- (100) LaAu<sub>2</sub>Zn<sub>2</sub> surface in I4/mmm, No. 139, slab thickness = 6.1 Å: HSE (remark: doubtful: it includes the strain energy of another functional's geometry) specific surface energy 1.05 J m⁻²
- Ca<sub>2</sub>Pd<sub>6</sub>Si in R-3m, No. 166, Si-site Pb, on 1 of 4 sublattice sites: r²SCAN substitution energy E<sub>sub</sub> 2.45 eV